Formula & Space group & Functional & N-site bond length averaged over the 6 nearest neighbours [Å] \\
\hline
GaIn3N2Sb2 & C2/m, No. 12 & DFT-r2SCAN & 2.541 \\
Ca4PNBr2 & P2/m & DFT-r2SCAN & 2.543 \\